DFT results

## Sn3Si3N8 (P-6)
PET-MAD-S 1.6+D3(BJ) (machine-learned potential) results
lowest q = 0 optical phonon frequency ν_opt (minus sign if imaginary): -138.2 cm-1